Computed values

When N1 Ti1 [#225] (shear plane (111), shear direction [1-10], remaining stresses zero) is calculated with RPBE (remark: not checked against measurements; in r2SCAN an instability sets in before the peak), the critical engineering shear strain at the stress peak is 24.5 %. When F1 Li1 [#225] (shear plane (110), shear direction [1-10], remaining stresses zero) is calculated with DFT-r2SCAN (remark: not checked against measurements; in r2SCAN an instability sets in before the peak), the critical engineering shear strain at the stress peak is 28 %.